First-principles data

Calculations on CdGePSb (P1, triclinic) (P1 ordering, 58% unlike pairs) with DFT-r2SCAN yield an energy relative to the I212121 ordering of -7.991 meV/atom.